DFT results

4H-SiC(11-20)/SiO2 interface structure, Si atom (bonded to 3 O at 1.61 to 1.72 Å and 1 C at 1.79 Å; 2.9 Å from the defect's centre; 0.5 Å into the amorphous SiO2 from the interface) at Si on C's site (charge +4; 2.4 Å into the 4H-SiC from the interface) in a stack / HSE06 (remark: one small model of the interface; includes a wider rearrangement of the stack; atoms move off their sites) / intrinsic-atomic-orbital (IAO) charge of Si (ground state) 1.64 e
HfO2/SiO2 on s-Si0.75Ge0.25(001) (pseudomorphic to Si), Si atom (bonded to 1 P at 2.33 Å, 2 Si at 2.37 to 2.39 Å and 1 Ge at 2.41 Å; bonded to the added P; 4.5 Å into the Si0.75Ge0.25 from the Si0.75Ge0.25/SiO2 interface at the channel's upper face) at P on Si's site with added H (charge 0; 1.9 Å into the Si0.75Ge0.25 from the Si0.75Ge0.25/SiO2 interface at the channel's upper face) in a stack / HSE06 (remark: one small model of the interface; the alloy is an ordered stand-in) / intrinsic-atomic-orbital (IAO) charge of Si (ground state) 0.12 e